r2SCAN + spin-orbit coupling gives Ba8Bi4OF2 (I4/mmm) (remark: The undoped crystal's own electrons and holes change the coefficient by 10 μV/K or more up to 10¹⁹ per cm³ at 300 K, up to 10¹⁹ at 600 K and up to 10²⁰ at 900 K, and the second set's often at heavier doping and lower temperature too. Those values hang on the gap, and on giving electrons and holes the same relaxation time. r2SCAN usually makes a gap too narrow. HSE06 gives these bands a gap of 0.38 eV) a n$_i$(300 K) of 4.7e+18 cm^-3, a n$_i$(600 K) of 1.6e+19 cm^-3 and a n$_i$(900 K) of 3.2e+19 cm^-3.
HSE06 + spin-orbit coupling gives Al$_5$P$_3$Se$_3$ (Pmm2, no. 25) a n$_i$(900 K) of 2.7e+15 cm^-3.
DFT-HSE06 gives HoAgSn (P6$_3$mc, no. 186) a n$_i$(300 K) of 4.1e+20 cm^-3, a n$_i$(600 K) of 4.2e+20 cm^-3 and a n$_i$(900 K) of 4.6e+20 cm^-3.
r2SCAN + spin-orbit coupling gives Cu3TaTeSe2S (Cm) a n$_i$(900 K) of 1.5e+16 cm^-3.
r2SCAN + spin-orbit coupling predicts that SrAu$_2$SnS$_4$ (I222, no. 23) (remark: The undoped crystal's own electrons and holes change the coefficient by 10 μV/K or more up to 10¹⁸ per cm³ at 900 K, and the second set's often at heavier doping and lower temperature too. Those values hang on the gap, and on giving electrons and holes the same relaxation time. r2SCAN usually makes a gap too narrow. HSE06 gives these bands a gap of 1.50 eV) has a n$_i$(600 K) of 1.5e+15 cm^-3 and a n$_i$(900 K) of 8.3e+16 cm^-3.
r2SCAN + spin-orbit coupling predicts that LaAuGe (P6$_3$mc, no. 186) (remark: The undoped crystal's own electrons and holes change the coefficient by 10 μV/K or more up to 10²⁰ per cm³ at 300 K, up to 10²⁰ at 600 K and up to 10²¹ at 900 K, and the second set's often at heavier doping and lower temperature too. Those values, of which some even have their sign reversed, hang on the overlap, and on giving electrons and holes the same relaxation time. r2SCAN can close a real gap) has a n$_i$(300 K) of 4.4e+20 cm^-3, a n$_i$(600 K) of 5e+20 cm^-3 and a n$_i$(900 K) of 6.1e+20 cm^-3.
DFT-HSE06 predicts that TbAuGe (P6$_3$mc, no. 186) has a n$_i$(300 K) of 1.5e+20 cm^-3, a n$_i$(600 K) of 1.9e+20 cm^-3 and a n$_i$(900 K) of 2.5e+20 cm^-3.
HSE06 + spin-orbit coupling gives Sc$_2$Se$_2$S (C2/m, no. 12) a n$_i$(900 K) of 1.3e+16 cm^-3.